r2SCAN+D3(BJ)-ATM run on InYO3 (space group P63cm, #185), substitutional Ru on the In site, 1-in-6 replacement (remark: doubtful: it includes the strain energy of another functional's geometry) finished: substitution energy = 3.49 eV
DFT-PBEsol run on BiNa2Cs (space group P-3m1, #164), neutral Bi-site vacancy, 32 atoms/cell finished: density of states within about 0.4 eV of the Fermi level = 0.300 states/eV per atom
r2SCAN+D3(BJ)-ATM run on ThLi2Rb2O4 (space group C2/m, #12), substitutional Ta on the Th site, 25% Ta doping (remark: doubtful) finished: net spin moment of the cell = 1 μB
DFT-HSE06 run on MoNbSe3Te (space group P-3m1, #164) finished: density of states within about 0.4 eV of the Fermi level = 0.345 states/eV per atom
r2SCAN+SOC run on Cu3Ag2 (space group R-3m, #166) (remark: doubtful: it includes the strain energy of another functional's geometry) finished: formation energy = 0.12 eV per atom
r2SCAN+rVV10 run on Al6Ga2Co(10-10) slab (space group P-62m, #189), thickness t = 17.8 Å finished: work function = 4.40 eV
DFT-HSE06 run on Ga2Ti3N (space group P4132, #213), substitutional S on the N site, 1-in-4 replacement finished: substitution energy = 0.49 eV
DFT-HSE06 run on BiLaRb2S4 (space group P2/m, #10) finished: calculated widest gap near the Fermi level = 2.657 eV, calculated gap between filled and empty levels = 2.657 eV
DFT-HSE06 run on Cr2CoSe4(110) slab (space group C2/m, #12), thickness t = 10.2 Å finished: density of states within about 0.2 eV of the Fermi level = 0.153 states/eV per atom, spin polarisation near the Fermi level = 99.39 %, largest spin moment on one atom = 3.231 μB
DFT-r2SCAN run on InCo3Y3 (space group Cmcm, #63), substitutional Ga on the In site, 1-in-6 replacement finished: substitution energy = -0.41 eV
HSE12s run on MoTa(100) slab (space group P4/nmm, #129), thickness t = 6.4 Å (remark: doubtful: it includes the strain energy of another functional's geometry) finished: surface energy = 3.62 J/m²
DFT-r2SCAN run on Rh2Ir3 (space group I4/mmm, #139), neutral Rh-site vacancy, 25 atoms/cell finished: mean outward shift of the defect site's first shell of neighbours = -0.022 Å, largest shift of a host atom = 0.035 Å